Computed values

Compound & System & Theory & Remark & Segregation energy with respect to the identical defect in bulk silicon (negative = favourable) [eV] \\
\hline
diffusion of the pair of substitutional As and a vacancy on Si sites along the Σ3 (111)[1-10] symmetric tilt grain boundary in diamond-cubic Si & charge 0 & r²SCAN & not checked against measurements & -0.12 \\